Crystal	Method	Remark	Result
PdSn in contact with GaAs(001)	r2SCAN with HSE06 band edges	this method failed its lab check	n-type Schottky barrier height 0.73 eV; p-type Schottky barrier height 0.49 eV
Pd(111)/MgF$_2$(100) (rutile structure) interface	r2SCAN+rVV10 with HSE06 band edges	-	n-type Schottky barrier height 3.19 eV